When RhCuAl [Fmmm] is calculated with PBEsol, the volume is 15.6 Å³/atom.

When BaNiPb3 [I4mm] is calculated with SevenNet-l3i5 (machine-learned potential), the volume is 29.1 Å³/atom.